First-principles data

orthorhombic Cr2Pd3Pt3 intermetallic (space group Fmmm) was studied in DFT (LDA), where its calculated E_gap equals 0.00 eV.